Simulation summary

GaCrV$_6$ [Amm2, #38]; r2SCAN; modulus of the gallium nuclear quadrupole coupling e²Qq/h: 5.87 MHz; highest Ga NQR frequency: 3.15 MHz